With r2SCAN+rVV10, we obtain for a free-standing (100) slab of tetragonal (P42/nmc) Hf0.5Zr0.5O2 with 8 cation layers (orientation referred to a 3.6 Å × 3.6 Å × 5.2 Å cell, cation planes alternately Hf and Zr, peroxide formed by adding 3 O per 37 Å² to each face) (remark: not checked against measurements; it may have no barrier to the lower form; only metastable) a surface stress f along the 5.18 Å cell axis (f > 0 for tension) of 1.11 N/m, a surface stress τ transverse to the 5.18 Å unit-cell edge (τ > 0 tensile) of 0.72 N/m and a magnitude of the shear component of the surface stress along the 5.18 Å axis of 0.08 N/m.